{"compound": "10H-zinc sulphide", "system": "(0001) biaxial strain, ε = -1.6%", "experiment": "unstrained ZnS (phase not stated): band gap 3.8 eV (direct)", "method": "HSE06@PBE", "calculated band gap E_g [eV]": 3.37}
{"compound": "4H-silicon carbide", "space_group": "P63mc", "system": "(11-20) biaxial strain, ε = +2%", "experiment": "unstrained SiC (4H, P63mc): electron mass 0.36 m_e (conductivity)", "method": "WC", "electron effective mass m* [mₑ]": 0.35}
{"compound": "Ge2SiC", "space_group": "P-6m2", "method": "rev-vdW-DF2", "cell volume per atom [Å³ per atom]": 21.6}
{"compound": "FeCoNi intermetallic", "space_group": "Amm2", "method": "DFT-PBEsol", "cell volume per atom [Å³ per atom]": 10.6}